LaY3In2 [Pmc21], (110)-oriented surface, 9.3 Å thick film
functional: HSE
theoretical energy band gap: 0.00 eV

CrCo4 [C2/m], neutral H at an interstitial site (H_i), supercell size: 30 atoms, chemical potential limit: Co-rich
functional: GGA-PBEsol
remark: doubtful: it relaxed to a cell whose proportions differ from the given one's by over 8%
formation energy E_f: -0.16 eV

ordered In0.5Ga0.5S [C2/c]
functional: PET-OMAD-S (machine-learned potential)
bulk modulus K: 23 GPa

double perovskite Sr2AlTaO6 [Fm-3m], Zn substituting for Al, 1 in 4
functional: PET-OMat-S (machine-learned potential)
remark: doubtful
energy of substitution: 5.44 eV

Sn4GeSi7 [P1], Ga-on-Sn substitution (Ga_Sn) (site 2 of 4), substitution level 1/12
functional: HSEsol
electronic DOS in a window of about ±0.4 eV centered on the Fermi energy: 0.047 states/eV per atom

AgTeCl6 [Fm-3m]
functional: r2SCAN-L
electronic DOS in a window of about ±0.4 eV centered on the Fermi energy: 0.158 states/eV per atom

Ti3SiO8 [Cm], neutral Ti vacancy defect (Vac_Ti) (4-fold site), 36-atom supercell
functional: HSE
theoretical max. energy gap near EF: 2.280 eV
theoretical gap between the highest occupied and lowest unoccupied levels: 1.682 eV
total magnetization of the cell: 4 Bohr magnetons
largest on-site spin moment: 1.348 Bohr magnetons

PtAuAl4 [P4/mmm], neutral Al vacancy defect (Vac_Al), 24-atom supercell
functional: r²SCAN
mean outward displacement of first-shell atoms from the defect site: 0.008 Å
max. displacement of host atoms: 0.088 Å

TiS [P63/mmc], (11-20) surface, 11.2 Å film
functional: HSE
theoretical energy band gap: 0.00 eV

Sr2HfTe4 [Pbam], (100)-oriented surface, 8.2 Å thick film
functional: MVS
E_vac − E_CBM: 3.33 eV

HfZrNb2Sn2 [I4mm], (100) surface, 6.0 Å film
functional: HSE
electronic DOS in a window of about ±0.2 eV centered on the Fermi energy: 0.936 states/eV per atom

FrGaP [Immm], (100)-oriented surface, 5.8 Å thick film
functional: GGA-PBEsol
specific surface energy: 0.63 J m⁻²